Simulation summary

CaF6InV (space group P312) by r2SCAN+U (remark: without LO-TO splitting) => highest phonon wavenumber at q = 0 (without LO–TO splitting) 499 cm^-1
InV(PO4)2 (space group C2/m) by r2SCAN+U (remark: without LO-TO splitting) => highest phonon wavenumber at q = 0 (without LO–TO splitting) 1153 cm^-1
ordered Ag2Te0.5S2.5 (space group I4/m) by DFT-r2SCAN (remark: without LO-TO splitting) => highest phonon wavenumber at q = 0 (without LO–TO splitting) 247 cm^-1
K2SrP4O12 (space group I-4) by DFT-r2SCAN (remark: without LO-TO splitting) => highest phonon wavenumber at q = 0 (without LO–TO splitting) 1272 cm^-1
RbZrS2F (space group P21/m) by r2SCAN+rVV10 (remark: without LO-TO splitting) => highest phonon wavenumber at q = 0 (without LO–TO splitting) 510 cm^-1
CuF6PdZn (space group P-31c) by DFT-r2SCAN (remark: without LO-TO splitting) => highest phonon wavenumber at q = 0 (without LO–TO splitting) 468 cm^-1
CdMgP4Si2 (space group I-4) by DFT-r2SCAN (remark: without LO-TO splitting) => highest phonon wavenumber at q = 0 (without LO–TO splitting) 480 cm^-1
C5H7CdCl2N3O3 (space group P-1) by r2SCAN+rVV10 (remark: without LO-TO splitting) => highest phonon wavenumber at q = 0 (without LO–TO splitting) 3708 cm^-1